| Crystal | Symmetry | Case | Method | Remark | Result |
|---|---|---|---|---|---|
| ClGeI2Rb | No. 8 | - | G0W0 with spin-orbit coupling | - | computed band gap 1.26 eV |
| CaO6Ta2 | No. 38 | - | r2SCAN | - | ΔH_f -3.24 eV/atom |
| GaGe3Ni2 | No. 160 | - | r2SCAN | - | shear modulus 45 GPa; elastic modulus (E) 120 GPa |
| Ag5Al7Ba | No. 44 | (101) slab | r2SCAN | - | surface energy γ 0.80 J/m² |
| Mg12Se13Te13Tl2Zn12 | No. 146 | (10-14) slab | r2SCAN | - | surface energy γ 0.40 J/m² |
| Al5Mn7Ni8 | No. 139 | - | r2SCAN | - | highest magnetic moment on any atom 3.63 μB; μ_0M_s 0.79 T; absolute value of the spin polarization at E_F 2 %; lowest energy among non-FM spin configurations, referenced to FM -39 meV per magnetic atom |
| HN2Th2 | No. 164 | - | r2SCAN | - | density 9.40 g/cm3; ΔE vs. competing phases 191 meV/atom; cohesion energy 6.14 eV/atom; density of states at the Fermi level 0.62 per eV per atom |
| HgTe2 | No. 58 | - | r2SCAN+rVV10 | - | ΔH_f 0.03 eV/atom |
| O13Ru4Tl4 | No. 216 | - | r2SCAN | - | shear modulus 82 GPa; elastic modulus (E) 209 GPa |
| Ge2Lu2O7 | No. 92 | (001) slab | r2SCAN | may be polar | surface energy γ 1.58 J/m² |
| Cd3Mg3S8Zn2 | No. 160 | - | r2SCAN+rVV10 | - | magnetic moment 0.00 Bohr magnetons per atom |
| AsKMg | No. 129 | - | HSE06 | - | computed band gap 1.99 eV |
| Cd5Te4Se | I-4 | - | r2SCAN+rVV10 | - | volume per atom 33.3 A^3/atom |
| B2BaOs2 | No. 70 | - | r2SCAN | - | magnetic moment 0.00 Bohr magnetons per atom |
| Cs2CuPdCl5 | P4/mmm | (101) surface, another cut | r2SCAN | perhaps lowered by a distortion | surface energy γ 0.28 J/m² |
| Ca4S3Se2Sn | No. 63 | - | r2SCAN | - | ΔH_f -1.99 eV/atom |
| Ba6In2O9 | No. 87 | - | r2SCAN | - | magnetic moment 0.00 Bohr magnetons per atom |
| Ra5PS3 | Cm | - | r2SCAN+rVV10 | - | volume per atom 40.5 A^3/atom |
| MnRbTe3Y | No. 63 | - | r2SCAN+rVV10 | - | ΔH_f -1.31 eV/atom |
| Ca7Co4N12Na5 | No. 5 | - | r2SCAN | - | magnetic moment 0.00 Bohr magnetons per atom |
| O3TiTl2 | No. 36 | - | HSEsol | - | volume per atom 16.8 A^3/atom |
| BiO5Ta | No. 2 | - | r2SCAN | - | ΔH_f -1.91 eV/atom |
| Mn13Si2I24 | P-3 | - | r2SCAN+U+rVV10 | - | volume per atom 33.1 A^3/atom |
| N3Re2W | No. 123 | - | r2SCAN | - | density 14.88 g/cm3; ΔE vs. competing phases 68 meV/atom; cohesion energy 6.45 eV/atom; density of states at the Fermi level 0.32 per eV per atom |
| Ca15O48Sn16Th | No. 146 | - | B3LYP | - | density 5.22 g/cm3 |
| AlB2Ga4GdGe6H8Na8O24 | No. 81 | - | r2SCAN | - | volume per atom 14.2 A^3/atom |
| Na2O4Po | No. 60 | - | r2SCAN | - | density 5.37 g/cm3; ΔE vs. competing phases 44 meV/atom; cohesion energy 3.50 eV/atom |
| Ni7Pd5 | C2/m | - | r2SCAN | - | density 10.32 g/cm3; ΔE vs. competing phases 68 meV/atom; cohesion energy 4.37 eV/atom; density of states at the Fermi level 0.92 per eV per atom |
| MoFeSi2 | P21 | - | r2SCAN | - | magnetic moment 0.00 Bohr magnetons per atom |
| Mg3Nb6O11 | No. 164 | - | r2SCAN | - | magnetic moment 0.00 Bohr magnetons per atom |
| CoMnNiSb2Ti | No. 160 | - | r2SCAN | - | ΔH_f -0.47 eV/atom |
| BIr28Zn28 | No. 143 | (0001) slab | RPBE | on the B side of (0001), O next to B, H to Ir | RPBE energy of H2O fragments coadsorbed on neighboring sites -1.87 eV |